Q: What does r2SCAN+rVV10 give for LaAuBr6 (C2) (spin polarization neglected)?
A: The calculated least direct gap is 1.12 eV.

Task: estimate the HSE result for CsZn3ScTe5 (R3m).
Answer: calculated least direct gap 2.00 eV